CrNb5CN5 (space group Pm, no. 6), point defect Ta_Nb (site 2 of 5), 1 out of 10
functional: r²SCAN+rVV10
remark: not the ground state
energy of substitution: 0.1 eV

CdHg3Se4 (space group Pmn21), P substituting for Se (site 1 of 3), 1 in 16
functional: PBEsol
energy of substitution: 1.4 eV

CuPdLaCa (space group F-43m, no. 216), point defect Lu_La, 1 out of 8
functional: r²SCAN+SOC
remark: doubtful
energy of substitution: -0.1 eV

AlZn2Rh4Ti (space group P4/mmm, no. 123), vanadium-on-titanium substitution, 1 out of 4
functional: r2SCAN
energy of substitution: 1.3 eV